Simulation summary

B19 TiPt, +3% uniaxial strain along [010]
functional: WC
theoretical Eg: 0.00 eV

monoclinic Sc4SSe5 (#12), +1.6% uniaxial strain along [100]
functional: r²SCAN
maximum first-shell Sc–neighbour separation r_max: 2.842 Å
mean strain normal to the load axis: -0.410 %

cubic KBa2O6Br (#225)
functional: MACE-MPA-0 (machine-learned potential)
cell volume per atom: 15.5 Å3/atom

Ca2ZnO3 (P-3m1)
functional: MACE-MPA-0 (machine-learned potential)
K0: 124 GPa

tetragonal Nb3Cu (#129)
functional: PET-OMat-S (machine-learned potential)
cell volume per atom: 16.9 Å3/atom

cubic Cu3AsS4 (#215), -0.8% biaxial strain in the (001) plane
functional: DFT-LDA
mean density of states in a window of roughly ±0.2 eV centred on EF: 0.312 states/eV per atom

kagome FeGe, +1.6% uniaxial strain along [11-20]
functional: PBEsol+DMFT
max. long-lived d moment (PM state): 1.196 μB
highest instantaneous on-site magnetic moment of the d electrons: 1.986 μB
quasiparticle mass enhancement factor m*/mb: 2.662

tetragonal Li5CoSeO2 (#123)
functional: HSE
magnetization M: 0.22 Bohr magnetons per atom